At the r2SCAN level, Zr-Ta-Ni glass (34 at.% Ta and 7 at.% Ni, balance Zr) (remark: a learned potential made the glass; this method failed its lab check) shows a total thermal conductivity κ at 300 K of 5.73 W/m-K, a thermal conductivity (electronic, 300 K) of 5.22 W/m-K and a κL(300 K) of 0.51 W/m-K.
At the r²SCAN+rVV10 level, amorphous Si52H25C23 at 2.187 g/cm³ (remark: a learned potential made the glass) shows a harmonic lattice specific heat CV at 500 K of 1.08 kJ/(kg K) and a harmonic lattice specific heat CV at 600 K of 1.15 kJ/(kg K).